Simulation summary

## F diffusion along the Σ9 (114)[11̄0] STGB in bcc Mo
DFT (PBEsol) results
remark: the same calculation in r2SCAN missed its lab check
energy change on segregation from the lowest-energy site in bulk Mo (negative if energetically favourable): -2.67 eV